Calculations on As substituting for S (next to 1 Hg and 3 Zn) in Cd2HgZn3S6 (P3m1) (1 in 18) with r²SCAN+D3(BJ)-ATM (remark: doubtful: it includes the strain energy of another functional's geometry) yield a substitution energy E_sub of 2.30 eV.